- Mg4SnGeO8 (Cm): DFT (PBEsol) (remark: doubtful: the cell and its end members may not have kept one structure) energy of mixing from Mg2GeO4 and Mg2SnO4 in the Cmc21 structure 8.763 meV/atom